Calculated properties

| compound | system | functional | remark | isotropic hyperfine parameter a for ⁴⁷Ti [MHz] |
|---|---|---|---|---|
| rutile (TiO2) | W-on-Ti substitution, charge 0, spin 1, about Cs symmetry, nucleus: Ti with 6 O at 1.88 to 2.01 Å, 2.89 Å from the atom with the most spin | DD-PBE0 on HSE06 geometries | hardly checked against measurements for such a metal; much of the isotropic part may be the PAW potential's error; the orbital term is left out, and may be large | 1.06 |